Compound	Symmetry	Theory	Result
ordered YIn₀.₅Al₀.₅	Amm2	r2SCAN	occupation n_4d per Y atom 1.9; Y 4d-band center vs. E_F (occupied states) -1.39 eV; occupation n_5s per In atom 1.1; In 5s-band center vs. E_F (occupied states) -5.75 eV; occupation n_5p per In atom 2.5; In 5p-band center vs. E_F (occupied states) -1.82 eV
La₂Cu₇Al₁₂	P-3	r2SCAN	occupation n_5d per La atom 2.4; La 5d-band center vs. E_F (occupied states) -2.51 eV; occupation n_4f per La atom 0.2; La 4f-band center vs. E_F (occupied states) -1.80 eV; occupation n_3d per Cu atom 9.7; Cu 3d-band center vs. E_F (occupied states) -3.96 eV
CaLaIrGe₂	C2/m	r2SCAN	occupation n_4s per Ge atom 1.5; Ge 4s-band center vs. E_F (occupied states) -8.60 eV; occupation n_4p per Ge atom 3.0; Ge 4p-band center vs. E_F (occupied states) -2.67 eV
Pd5Au6Bi	Immm	r2SCAN	occupation n_4d per Pd atom 9.4; Pd 4d-band center vs. E_F (occupied states) -2.27 eV; occupation n_5d per Au atom 9.7; Au 5d-band center vs. E_F (occupied states) -4.15 eV; occupation n_6s per Bi atom 1.8; Bi 6s-band center vs. E_F (occupied states) -11.17 eV
Ba₂PrPaO₆	P2₁/c	r2SCAN	occupation n_5p per Ba atom 5.9; barycentre of the filled part of the Ba 5p band referenced to the valence band edge E_v -10.78 eV; occupation n_5d per Pr atom 1.3; barycentre of the filled part of the Pr 5d band referenced to the valence band edge E_v -2.05 eV; occupation n_6d per Pa atom 1.7; barycentre of the filled part of the Pa 6d band referenced to the valence band edge E_v -2.45 eV
CsBi₂Cl₇	Cmmm	r2SCAN+rVV10	occupation n_5p per Cs atom 6.0; barycentre of the filled part of the Cs 5p band referenced to the valence band edge E_v -6.61 eV; occupation n_6s per Bi atom 2.0; barycentre of the filled part of the Bi 6s band referenced to the valence band edge E_v -9.26 eV; occupation n_6p per Bi atom 1.8; occupation n_3p per Cl atom 5.5
marcasite-type NiSe2	Pnnm	r2SCAN	occupation n_3d per Ni atom 8.6; barycentre of the filled part of the Ni 3d band referenced to the valence band edge E_v -2.73 eV; occupation n_4p per Se atom 4.4; barycentre of the filled part of the Se 4p band referenced to the valence band edge E_v -4.09 eV
Rb₂K₅Au₃O₂	I4/mmm	r2SCAN	occupation n_4p per Rb atom 6.0; barycentre of the filled part of the Rb 4p band referenced to the valence band edge E_v -11.68 eV; occupation n_3p per K atom 6.0; barycentre of the filled part of the K 3p band referenced to the valence band edge E_v -13.78 eV; occupation n_5d per Au atom 10; barycentre of the filled part of the Au 5d band referenced to the valence band edge E_v -3.25 eV
ScNbAl₄	F-43m	r2SCAN	occupation n_3d per Sc atom 1.9; Sc 3d-band center vs. E_F (occupied states) -1.80 eV; occupation n_4d per Nb atom 4.5; Nb 4d-band center vs. E_F (occupied states) -1.59 eV; occupation n_3p per Al atom 2.3; Al 3p-band center vs. E_F (occupied states) -3.89 eV
Zn4SiS6	Cc	r2SCAN	occupation n_3d per Zn atom 10; barycentre of the filled part of the Zn 3d band referenced to the valence band edge E_v -6.16 eV; occupation n_3p per Si atom 2.3; occupation n_3p per S atom 5.0; barycentre of the filled part of the S 3p band referenced to the valence band edge E_v -2.51 eV
Sm₃NbO₄S₃	Pna2₁	r2SCAN	occupation n_5d per Sm atom 1.5; barycentre of the filled part of the Sm 5d band referenced to the valence band edge E_v -3.21 eV; occupation n_4d per Nb atom 2.8; barycentre of the filled part of the Nb 4d band referenced to the valence band edge E_v -4.31 eV; occupation n_2p per O atom 4.8; barycentre of the filled part of the O 2p band referenced to the valence band edge E_v -3.36 eV
CrTiO₃(OH)	Pmc2₁	r2SCAN+U	occupation n_1s per H atom 0.3; barycentre of the filled part of the H 1s band referenced to the valence band edge E_v -7.54 eV
RhPtZnAl	F-43m	r2SCAN	occupation n_3p per Al atom 2.4; Al 3p-band center vs. E_F (occupied states) -4.91 eV
Y₃Mg₃PdCuAu	P-6	r2SCAN	occupation n_4d per Y atom 2.3; Y 4d-band center vs. E_F (occupied states) -1.87 eV; occupation n_4d per Pd atom 9.4; Pd 4d-band center vs. E_F (occupied states) -3.45 eV; occupation n_3d per Cu atom 9.8; Cu 3d-band center vs. E_F (occupied states) -3.14 eV
TiNi3Ga2	P-3m1	r2SCAN	occupation n_3d per Ti atom 2.9; Ti 3d-band center vs. E_F (occupied states) -2.65 eV; occupation n_3d per Ni atom 8.9; Ni 3d-band center vs. E_F (occupied states) -2.34 eV; occupation n_4s per Ga atom 1.2; Ga 4s-band center vs. E_F (occupied states) -7.74 eV
Nb₁₂GaSn₃	Pmmm	r2SCAN	occupation n_4d per Nb atom 4.3; Nb 4d-band center vs. E_F (occupied states) -1.80 eV; occupation n_4s per Ga atom 1.0; Ga 4s-band center vs. E_F (occupied states) -6.97 eV; occupation n_4p per Ga atom 2.3; Ga 4p-band center vs. E_F (occupied states) -2.55 eV
YMgCu₂Ga₂	P-3m1	r2SCAN	occupation n_4d per Y atom 2.1; Y 4d-band center vs. E_F (occupied states) -2.10 eV; occupation n_3d per Cu atom 9.7; Cu 3d-band center vs. E_F (occupied states) -3.33 eV; occupation n_4s per Ga atom 1.4; Ga 4s-band center vs. E_F (occupied states) -6.61 eV
Tl2CdSiTe4	I-42m	r2SCAN+rVV10	occupation n_5s per Te atom 1.8; barycentre of the filled part of the Te 5s band referenced to the valence band edge E_v -10.74 eV; occupation n_5p per Te atom 4.4; barycentre of the filled part of the Te 5p band referenced to the valence band edge E_v -2.16 eV
Mg4Rh5Ge	P4/mmm	r2SCAN	occupation n_4d per Rh atom 8.7; Rh 4d-band center vs. E_F (occupied states) -2.16 eV; occupation n_4s per Ge atom 1.3; Ge 4s-band center vs. E_F (occupied states) -10.09 eV; occupation n_4p per Ge atom 2.7; Ge 4p-band center vs. E_F (occupied states) -4.74 eV
Tl₃Th₂PuTe₆	C2/m	r2SCAN+rVV10	occupation n_6d per Pu atom 1.9; occupation n_5f per Pu atom 5.7; Pu 5f-band center vs. E_F (occupied states) -0.76 eV; occupation n_5s per Te atom 1.6; Te 5s-band center vs. E_F (occupied states) -11.94 eV; occupation n_5p per Te atom 4.3
AgAl₅S₈	F-43m	r2SCAN	occupation n_4d per Ag atom 9.7; barycentre of the filled part of the Ag 4d band referenced to the valence band edge E_v -3.10 eV; occupation n_3p per Al atom 1.6; occupation n_3p per S atom 4.7; barycentre of the filled part of the S 3p band referenced to the valence band edge E_v -3.23 eV
Y₂Sc₂Si₂C	I4/mmm	r2SCAN	occupation n_4d per Y atom 1.9; occupation n_3d per Sc atom 1.8; occupation n_3p per Si atom 3.4; Si 3p-band center vs. E_F (occupied states) -2.11 eV; occupation n_2p per C atom 3.4; C 2p-band center vs. E_F (occupied states) -2.64 eV
Ag₂ZnF₈	P4/mcc	r2SCAN	occupation n_3d per Zn atom 9.9; barycentre of the filled part of the Zn 3d band referenced to the valence band edge E_v -3.25 eV; occupation n_4d per Ag atom 8.9; barycentre of the filled part of the Ag 4d band referenced to the valence band edge E_v -2.99 eV; occupation n_2p per F atom 5.6; barycentre of the filled part of the F 2p band referenced to the valence band edge E_v -2.35 eV
UBN	Cmcm	r2SCAN	occupation n_2p per N atom 3.7; N 2p-band center vs. E_F (occupied states) -5.19 eV
NaGdRe₄O₁₆·4H₂O	P-4n2	r2SCAN	occupation n_2p per O atom 4.8; barycentre of the filled part of the O 2p band referenced to the valence band edge E_v -1.94 eV; occupation n_1s per H atom 0.3; barycentre of the filled part of the H 1s band referenced to the valence band edge E_v -6.15 eV
Rh₂NbIn	P4/mmm	r2SCAN	occupation n_5p per In atom 2.1; In 5p-band center vs. E_F (occupied states) -4.00 eV
CaNiPdP₂	I-4m2	r2SCAN	occupation n_3d per Ni atom 9.0; Ni 3d-band center vs. E_F (occupied states) -1.90 eV; occupation n_4d per Pd atom 9.3; Pd 4d-band center vs. E_F (occupied states) -4.18 eV; occupation n_3p per P atom 3.9; P 3p-band center vs. E_F (occupied states) -4.73 eV
Li₄Ag₄Au	I4/mmm	r2SCAN	occupation n_4d per Ag atom 9.9; Ag 4d-band center vs. E_F (occupied states) -4.93 eV; occupation n_5d per Au atom 9.8; Au 5d-band center vs. E_F (occupied states) -4.57 eV
SrLaCuGaO₅	Cc	r2SCAN+U	occupation n_5d per La atom 1.1; barycentre of the filled part of the La 5d band referenced to the valence band edge E_v -3.29 eV; occupation n_4f per La atom 0.2; barycentre of the filled part of the La 4f band referenced to the valence band edge E_v -2.38 eV; occupation n_3d per Cu atom 9.2; barycentre of the filled part of the Cu 3d band referenced to the valence band edge E_v -3.58 eV
LaB₂O₄F	Pbca	r2SCAN	occupation n_5d per La atom 1.0; barycentre of the filled part of the La 5d band referenced to the valence band edge E_v -2.71 eV; occupation n_4f per La atom 0.2; barycentre of the filled part of the La 4f band referenced to the valence band edge E_v -1.75 eV; occupation n_2p per B atom 1.1; barycentre of the filled part of the B 2p band referenced to the valence band edge E_v -4.63 eV
Ni₂ZnAl₂	P4/mbm	r2SCAN	occupation n_3d per Ni atom 9.0; Ni 3d-band center vs. E_F (occupied states) -2.40 eV; occupation n_3d per Zn atom 10; Zn 3d-band center vs. E_F (occupied states) -7.81 eV; occupation n_3p per Al atom 2.6; Al 3p-band center vs. E_F (occupied states) -4.35 eV
Sr2Pd3CuAl4	P-4m2	r2SCAN	occupation n_4d per Pd atom 9.4; Pd 4d-band center vs. E_F (occupied states) -3.61 eV; occupation n_3d per Cu atom 9.8; Cu 3d-band center vs. E_F (occupied states) -3.35 eV; occupation n_3p per Al atom 2.3; Al 3p-band center vs. E_F (occupied states) -2.61 eV